| Compound | System | Theory | Remark | Lowest principal value of the elastic dipole (positive if it expands the crystal) (charge +2, Fermi level at the valence band top) [eV] | Middle principal value of the elastic dipole (positive if it expands the crystal) (charge +2, Fermi level at the valence band top) [eV] | Highest principal value of the elastic dipole (positive if it expands the crystal) (charge +2, Fermi level at the valence band top) [eV] |
|---|---|---|---|---|---|---|
| beta-Si<sub>3</sub>N<sub>4</sub> | Si<sub>N</sub>-Si<sub>N</sub>, ground-state configuration in each charge state | DD-r²SCAN | the pair may not be bound; not checked against measurements | 12.3 | 72.1 | 72.1 |